* 4H-SiC [P63mc], Pd on C's site, 4H polytype, hexagonal (h) C site, neutral, 1e20 defects/cm³, averaged over directions: HSE06 (partly with r²SCAN force constants) + T-matrix and Boltzmann transport (remark: the same calculation in r2SCAN missed its lab check; from a small supercell, whose images affect the defect strongly) κ_L (300 K, defect mass perturbation only) 173 W m⁻¹ K⁻¹, κ_lat at 300 K with the defect modeled as a pure force-constant perturbation 223 W m⁻¹ K⁻¹
* bixbyite In2O3 [Ia-3, No. 206], Li_{In} defect, C2-symmetric In site, q = +1, 1 unpaired electron(s), no free-carrier scattering, 1×10²⁰ cm⁻³: HSE06 (partly with r²SCAN force constants) + T-matrix and Boltzmann transport (remark: the same calculation in r2SCAN missed its lab check on dopants that give free carriers; the defect's scattering is probably a little low; leaves out scattering by the defect's spin or reorientation; rough, as an atom is too loosely held to be harmonic) κ_lat at 300 K with the defect modeled as a pure force-constant perturbation 9.17 W m⁻¹ K⁻¹